Calculated properties

Zr2Ni7 in C2/m, (001) surface, 11.9 Å film / r²SCAN / work function: 4.89 eV
Cu₃Si₂ in No. 166, (10-11) facet, 9.3 Å film / r²SCAN / work function: 4.60 eV
Au₃Sn₂Bi in No. 11, (0 1 0) facet, 8.4 Å film / LDA / work function: 4.40 eV
MoPd5 in Cmmm, (010) surface, 17.4 Å film / HSE06 / work function: 4.45 eV
Sr2Ti2Bi2OF2 in I4/mmm, (100) surface, 6.1 Å film / LDA / work function: 2.55 eV
TaNbCo₂ in No. 11, (0 1 0) facet, 3.9 Å film / LDA / work function: 4.75 eV
TaNi₄P₂ in No. 136, (0 0 1) facet, 3.5 Å film / PBEsol / work function: 4.83 eV
LaRhGa, slab model of the (10-10) surface, about 12 Å thick (on the ordered crystal's own axes), with Zr for the outermost La / PBEsol / work function: 3.79 eV
Ni₅Al₃ in No. 55, (1 0 0) facet, 7.4 Å film / r²SCAN+rVV10 / work function: 4.50 eV
CdSnAsSb in No. 160, (11-20) facet, 6.7 Å film / r²SCAN / work function: 4.99 eV
NbMo in No. 129, (1 0 0) facet, 6.8 Å film / vdW-DF3-opt2 / work function: 4.79 eV
Hf₄CN in No. 109, (1 0 0) facet, 3.8 Å film / PBEsol / work function: 3.83 eV
PdAu₂Al₆ in No. 71, (0 0 1) facet, 12.6 Å film / PBEsol / work function: 4.58 eV
Ti₇Rh in No. 71, (1 0 0) facet, 6.1 Å film / HISS / work function: 3.53 eV
TiPd3Zn2 in P4/mmm, (101) surface, 11.0 Å film / AM05 / work function: 3.94 eV
Ti₃Ru₂Pt in No. 123, (1 1 0) facet, 6.6 Å film / HSE06 / work function: 4.50 eV